With DFT (PBEsol), we obtain for CdZn4Te5 (cadmium zinc telluride) (No. 160) an electron effective mass of 0.08 electron masses.

With DFT (r2SCAN), we obtain for Ca2MgCrO6 (calcium magnesium chromium oxide) (No. 87) an electron effective mass of 1.15 electron masses.

Calculations on S1 Se3 Tl2 Y2 (No. 156) with rMGGAC yield an electron effective mass of 0.48 electron masses.

Calculations on Al3 Cu1 N2 S2 (No. 115) with DFT (r2SCAN) yield an electron effective mass of 0.35 electron masses.

Calculations on Au1 Rb1 S2 Se1 (No. 15) with DFT (r2SCAN) yield an electron effective mass of 0.61 electron masses.

With vdW-DF-C09, we obtain for FeAuF6 (iron gold fluoride) (No. 148) an electron effective mass of 1.31 electron masses.

Calculations on Sn2TiS3Se3 (P3m1) with HLE16 yield an electron effective mass of 0.49 electron masses.

With DFT-LDA, we obtain for Al1 B2 In1 P4 (No. 25) (remark: doubtful: the gap is so narrow that the bands may be inverted) an electron effective mass of 0.47 electron masses.

Calculations on LiCuGa2Se4 (lithium copper gallium selenide) (No. 121) with BLYP yield an electron effective mass of 0.12 electron masses.

With DFT-LDA, we obtain for Al4 As3 Sb1 (No. 38) an electron effective mass of 0.12 electron masses.

With DFT (PBEsol), we obtain for Cs2PtS2 (cesium platinum sulfide) (No. 71) (remark: doubtful) an electron effective mass of 0.96 electron masses.

Calculations on K2CaTa2O7 (potassium calcium tantalum oxide) (No. 139) with r2SCAN+D3(BJ) yield an electron effective mass of 0.46 electron masses.

With hybrid DFT (HSE06), we obtain for As1 Cs2 P1 Si1 (No. 46) an electron effective mass of 0.52 electron masses.

With DFT (r2SCAN), we obtain for As1 Cu1 La2 S5 (No. 46) (remark: doubtful) an electron effective mass of 0.72 electron masses.

Calculations on Zn2Hg2SSeTe2 (Fmm2) with hybrid DFT (HSE06) yield an electron effective mass of 0.07 electron masses.

Calculations on Ga2Al2Te3Se3 (Cm) with r2SCAN+rVV10 (remark: doubtful) yield an electron effective mass of 0.36 electron masses.